Calculated properties

r²SCAN predicts that an O atom (bonded to 3 In and 1 Zn; 2.71 Å from the defect) at an O vacancy holding one H (charge +1; as H on metal; the missing O was bonded to 2 In and 2 Zn; nearest metals Zn at 1.8 Å, In at 2.1 Å, In at 2.5 Å, Zn at 2.6 Å and In at 3.1 Å) in amorphous mixed oxide of indium, gallium and zinc in the atomic proportions 3:1:2 (remark: not checked against measurements; a learned potential made the glass; without the cell's charged background, about 0.2 eV higher per unit of positive charge; with the core hole its sign may differ) has an initial-state O 1s binding energy relative to the average for oxygen in the defect-free film of 0.28 eV and an initial-state O 1s core-level binding energy shift relative to the same atom in the defect-free structure of 0.17 eV. r²SCAN predicts that an O atom (bonded to 3 In and 1 Zn; 3.36 Å from the defect) at an O vacancy (charge +2; the missing O was bonded to 3 In and 1 Zn; nearest metals Zn at 1.9 Å, In at 2.1 Å, In at 2.4 Å, In at 2.9 Å and In at 3.3 Å) in amorphous In-Zn-O with In:Zn = 2:1 (remark: not checked against measurements; a learned potential made the glass; includes a lasting rearrangement of the glass; without the cell's charged background, about 0.2 eV higher per unit of positive charge; with the core hole its sign may differ) has an initial-state O 1s binding energy relative to the average for oxygen in the defect-free film of -0.14 eV and an initial-state O 1s core-level binding energy shift relative to the same atom in the defect-free structure of 0.10 eV. r²SCAN gives an O atom (bonded to 1 In and 3 Zn; 3.88 Å from the defect) at an O vacancy (charge +2; the missing O was bonded to 1 In, 1 Ga and 1 Zn; nearest metals Ga at 2.1 Å, Zn at 2.1 Å, In at 2.5 Å, Ga at 3.0 Å and Zn at 3.4 Å) in amorphous InGaZnO4 (remark: not checked against measurements; a learned potential made the glass; without the cell's charged background, about 0.2 eV higher per unit of positive charge; with the core hole its sign may differ) an initial-state O 1s binding energy relative to the average for oxygen in the defect-free film of 0.43 eV and an initial-state O 1s core-level binding energy shift relative to the same atom in the defect-free structure of 0.32 eV. r²SCAN predicts that an O atom (bonded to 3 In and 1 Zn; 2.98 Å from the defect) at interstitial H (charge -1; as H on metal; nearest metals Zn at 1.8 Å, In at 2.0 Å, In at 2.1 Å, Zn at 3.2 Å and In at 3.3 Å) in amorphous mixed oxide of indium, gallium and zinc in the atomic proportions 10:1:1 (remark: not checked against measurements; a learned potential made the glass; usually not the lowest form at this charge; without the cell's charged background, about 0.2 eV higher per unit of positive charge; with the core hole its sign may differ) has an initial-state O 1s binding energy relative to the average for oxygen in the defect-free film of 0.06 eV and an initial-state O 1s core-level binding energy shift relative to the same atom in the defect-free structure of 0.06 eV. r²SCAN predicts that an O atom (bonded to 1 Ga and 2 Zn; 3.81 Å from the defect) at interstitial H (charge -1; as a hydroxyl; nearest metals Zn at 2.2 Å, Zn at 2.3 Å, In at 2.5 Å, Zn at 2.7 Å and Zn at 2.9 Å) in amorphous mixed oxide of indium, gallium and zinc in the atomic proportions 1:1:4 (remark: not checked against measurements; a learned potential made the glass; metals trap two of the electrons, and in HSE06 such forms are almost never as stable as charge +1; includes a lasting rearrangement of the glass; without the cell's charged background, about 0.2 eV higher per unit of positive charge; with the core hole its sign may differ) has an initial-state O 1s binding energy relative to the average for oxygen in the defect-free film of -0.24 eV and an initial-state O 1s core-level binding energy shift relative to the same atom in the defect-free structure of 0.02 eV. r²SCAN predicts that an O atom (bonded to 3 Ga and 1 Zn; 2.79 Å from the defect) at an O vacancy holding two H (charge 0; as two H on metals; the missing O was bonded to 1 Ga and 3 Zn; nearest metals Ga at 1.8 Å, Zn at 2.0 Å, Zn at 2.2 Å, Zn at 2.2 Å and Ga at 3.0 Å) in amorphous In-Ga-Zn oxide (In:Ga:Zn = 1:3:2) (remark: not checked against measurements; a learned potential made the glass; with the core hole its sign may differ) has an initial-state O 1s binding energy relative to the average for oxygen in the defect-free film of 0.88 eV and an initial-state O 1s core-level binding energy shift relative to the same atom in the defect-free structure of 0.04 eV. r²SCAN gives an O atom (bonded to 1 In and 2 Ga; 2.42 Å from the defect) at an O vacancy (charge 0; the missing O was bonded to 4 Ga; nearest metals Ga at 1.8 Å, Ga at 2.1 Å, Ga at 2.3 Å, Ga at 2.3 Å and Ga at 3.2 Å) in amorphous In-Ga oxide (In:Ga = 1:2) (remark: not checked against measurements; a learned potential made the glass; with the core hole its sign may differ) an initial-state O 1s binding energy relative to the average for oxygen in the defect-free film of 0.17 eV and an initial-state O 1s core-level binding energy shift relative to the same atom in the defect-free structure of 0.14 eV. r²SCAN gives an O atom (bonded to 3 In; 3.19 Å from the defect) at an O vacancy (charge 0; the missing O was bonded to 2 In, 1 Ga and 1 Zn; nearest metals Zn at 1.7 Å, Ga at 1.7 Å, In at 2.6 Å, In at 3.0 Å and In at 3.7 Å) in amorphous mixed oxide of indium, gallium and zinc in the atomic proportions 3:2:1 (remark: not checked against measurements; a learned potential made the glass; with the core hole its sign may differ) an initial-state O 1s binding energy relative to the average for oxygen in the defect-free film of -0.23 eV and an initial-state O 1s core-level binding energy shift relative to the same atom in the defect-free structure of 0.07 eV. r²SCAN gives an O atom (bonded to 2 Ga and 1 Zn; to 2 Ga and 2 Zn without the defect; 2.81 Å from the defect) at an O vacancy holding two H (charge 0; as two H on metals; the missing O was bonded to 1 Ga and 3 Zn; nearest metals Zn at 1.6 Å, Ga at 1.9 Å, Zn at 1.9 Å, Zn at 3.0 Å and Zn at 3.2 Å) in amorphous Ga-Zn-O with Ga:Zn = 1:2 (remark: not checked against measurements; a learned potential made the glass; with the core hole its sign may differ) an initial-state O 1s binding energy relative to the average for oxygen in the defect-free film of 0.21 eV and an initial-state O 1s core-level binding energy shift relative to the same atom in the defect-free structure of -0.43 eV. r²SCAN predicts that an O atom (neighbours Zn at 1.92 Å (which has 4 O), Zn at 1.98 Å (4 O), Zn at 2.01 Å (4 O), In at 2.25 Å (5 O)) in amorphous In-Zn-O with In:Zn = 1:5 (quenched, defect-free, sample ID 1) (remark: not checked against measurements; a learned potential made the glass) has an initial-state O 1s binding energy relative to the average for oxygen in the defect-free film of 0.06 eV. r²SCAN gives an O atom (bonded to 3 In; 2.93 Å from the defect) at an O vacancy holding one H (charge -1; as H on metal; the missing O was bonded to 3 In and 1 Zn; nearest metals In at 2.0 Å, In at 2.1 Å, Zn at 2.3 Å, In at 2.5 Å and Zn at 3.3 Å) in amorphous mixed oxide of indium, gallium and zinc in the atomic proportions 2:1:1 (remark: not checked against measurements; a learned potential made the glass; it may ionize in a larger cell; metals trap two of the electrons, and in HSE06 such forms are almost never as stable as charge +1; includes a lasting rearrangement of the glass; without the cell's charged background, about 0.2 eV higher per unit of positive charge; with the core hole its sign may differ) an initial-state O 1s binding energy relative to the average for oxygen in the defect-free film of -0.47 eV and an initial-state O 1s core-level binding energy shift relative to the same atom in the defect-free structure of 0.08 eV. r²SCAN predicts that an O atom (bonded to 2 Ga and 1 Zn; 2.46 Å from the defect) at interstitial H (charge -1; as H on metal; nearest metals Ga at 1.7 Å, Ga at 1.8 Å, Ga at 3.2 Å, Ga at 3.3 Å and Ga at 3.6 Å) in amorphous Ga-Zn oxide (Ga:Zn = 2:1) (remark: not checked against measurements; a learned potential made the glass; usually not the lowest form at this charge; includes a lasting rearrangement of the glass; without the cell's charged background, about 0.2 eV higher per unit of positive charge; with the core hole its sign may differ) has an initial-state O 1s binding energy relative to the average for oxygen in the defect-free film of -0.31 eV and an initial-state O 1s core-level binding energy shift relative to the same atom in the defect-free structure of -0.55 eV. r²SCAN predicts that an O atom (bonded to 2 In and 1 Ga; 2.77 Å from the defect) at an O vacancy holding two H (charge 0; as two H on metals; the missing O was bonded to 1 In and 2 Ga; nearest metals Ga at 1.8 Å, In at 2.2 Å, Ga at 2.5 Å, Ga at 2.9 Å and Ga at 3.5 Å) in amorphous In-Ga-O with In:Ga = 3:1 (remark: not checked against measurements; a learned potential made the glass; with the core hole its sign may differ) has an initial-state O 1s binding energy relative to the average for oxygen in the defect-free film of -0.48 eV and an initial-state O 1s core-level binding energy shift relative to the same atom in the defect-free structure of 0.12 eV. r²SCAN gives an O atom (bonded to 1 Ga and 2 Zn; 2.88 Å from the defect) at interstitial H (charge -1; as a hydroxyl; nearest metals Zn at 2.5 Å, Zn at 2.6 Å, In at 2.7 Å, Ga at 3.0 Å and Zn at 3.0 Å) in amorphous mixed oxide of indium, gallium and zinc in the atomic proportions 1:3:6 (remark: not checked against measurements; a learned potential made the glass; it may ionize in a larger cell; metals trap two of the electrons, and in HSE06 such forms are almost never as stable as charge +1; includes a lasting rearrangement of the glass; without the cell's charged background, about 0.2 eV higher per unit of positive charge; with the core hole its sign may differ) an initial-state O 1s binding energy relative to the average for oxygen in the defect-free film of -0.09 eV and an initial-state O 1s core-level binding energy shift relative to the same atom in the defect-free structure of -0.01 eV. r²SCAN gives an O atom (bonded to 1 In, 1 Ga and 1 Zn; 3.16 Å from the defect) at interstitial H (charge +1; as a hydroxyl; nearest metals Zn at 2.4 Å, Zn at 2.4 Å, In at 2.7 Å, In at 3.4 Å and Ga at 3.5 Å) in amorphous mixed oxide of indium, gallium and zinc in the atomic proportions 2:2:1 (remark: not checked against measurements; a learned potential made the glass; without the cell's charged background, about 0.2 eV higher per unit of positive charge; with the core hole its sign may differ) an initial-state O 1s binding energy relative to the average for oxygen in the defect-free film of -0.15 eV and an initial-state O 1s core-level binding energy shift relative to the same atom in the defect-free structure of 0.22 eV. r²SCAN gives an O atom (bonded to 3 Ga; 2.69 Å from the defect) at interstitial H (charge -1; as a hydroxyl; nearest metals Ga at 2.6 Å, Zn at 2.7 Å, Ga at 3.1 Å, Ga at 3.2 Å and Ga at 3.3 Å) in amorphous Ga-Zn-O with Ga:Zn = 5:1 (remark: not checked against measurements; a learned potential made the glass; metals trap two of the electrons, and in HSE06 such forms are almost never as stable as charge +1; includes a lasting rearrangement of the glass; without the cell's charged background, about 0.2 eV higher per unit of positive charge; with the core hole its sign may differ) an initial-state O 1s binding energy relative to the average for oxygen in the defect-free film of 0.76 eV and an initial-state O 1s core-level binding energy shift relative to the same atom in the defect-free structure of 0.03 eV.